Compound, Symmetry, System, Method, Remark, Isotropic ⁵⁵Mn hyperfine coupling a [MHz], Axial ⁵⁵Mn hyperfine coupling b (A∥ = a + 2b) [MHz]
wurtzite GaN, P63mc, "Mn on Ga's site next to a vacancy of N, charge 0, spin 5/2, about Cs symmetry, nucleus: Mn with 3 N at 2.06 Å, part of the defect and with the most spin", DD-PBE0 on HSE06 geometries, "transition-metal guests' couplings missed their lab check; the orbital term is left out, and may be large", -79.2, -4.71